PBEsol predicts that SnIrF₆ (R3̄) has a heat of formation of -1.76 eV/atom.
SOGGA11 gives HfZrTiPtS₈ (P2/m) a CBM effective mass of 0.59 m_e.